First-principles data

* Ba2ScTaS6 (R-3), (11-20) surface, 10.6 Å film: hybrid DFT (HSE06) ionization energy 6.37 eV